[vdW-DF2] iPrOH adsorbed on bare RuAl(110), coverage 1.00 per nm², intact (remark: the same calculation in r2SCAN+rVV10 missed its lab check): E_ads (negative for stable adsorption) = -0.64 eV
[rev-vdW-DF2] tBuCOOH adsorbed on Co(0001), with a full layer of H in fcc hollows, coverage 1.19 per nm², intact (remark: not checked against measurements): E_ads (negative for stable adsorption) = -0.41 eV
[r2SCAN+rVV10//rev-vdW-DF2] adsorbed Al(Me-amd)Cl₂ on NiAl(110) with Al/Ni termination, Me-amd: N,N'-dimethylacetamidinate (remark: the same calculation in rev-vdW-DF2 missed its lab check): adsorption energy (negative values indicate binding) = -1.66 eV, formation energy relative to Al(s), CH₄(g), NH₃(g), HCl(g) and H₂(g) = -0.26 eV
[optB88-vdW//rev-vdW-DF2] C(CH₂CH₃)CH₂CH₂CH₂CH ring adsorbed on Mo(110) (remark: the same calculation in rev-vdW-DF2 missed its lab check): adsorption energy (negative values indicate binding) = -1.62 eV, reaction energy of formation from gaseous CH₄ and gaseous H₂ = 4.26 eV
[HSE06-D3//r2SCAN+rVV10] TiI4 adsorbed on bare anatase TiO2(101), coverage 0.86 per nm², intact (remark: not checked against measurements): E_ads (negative for stable adsorption) = -2.46 eV
[r2SCAN+rVV10] AlMe3 adsorbed on Si(111), with one OH on each top Si atom, coverage 0.87 per nm², intact (remark: not checked against measurements; an idealized termination; counts from the monomer, though the vapour can be largely dimers): E_ads (negative for stable adsorption) = -1.17 eV
[r2SCAN+rVV10//rev-vdW-DF2] Al/Rh-terminated RhAl(110) with adsorbed RhCl(CO)₂ (remark: the same calculation in rev-vdW-DF2 missed its lab check; some starts fell apart, so it may be short-lived): adsorption energy (negative values indicate binding) = -3.70 eV, formation energy relative to Rh(s), CH₄(g), H₂O(g), HCl(g) and H₂(g) = 1.94 eV
[rev-vdW-DF2//r2SCAN+rVV10] Ta(NMe2)5 adsorbed on fluorinated monoclinic ZrO2(-111), with 18.0 F per nm², coverage 0.75 per nm², intact (remark: not checked against measurements; the surface is metastable, as it has a lower form; a bond of the surface opens): E_ads (negative for stable adsorption) = -1.58 eV